DFT results

With HSE06, we obtain for Li6Zn3Ga2WS12 (space group #16) a calculated electronic band gap of 1.15 eV.
With HSE06, we obtain for ordered Ge0.05Si0.95C (space group #156) a calculated electronic band gap of 3.10 eV.